1. tetragonal TiNbO4 (space group I-4m2), (100) facet, film 5.9 angstroms in thickness: PBEsol electronic DOS in a window of about ±0.2 eV centered on the Fermi energy 0.342 states/eV per atom, DOS spin polarization near E_F 29.76 %, largest local magnetic moment (spin contribution) 0.145 μ_B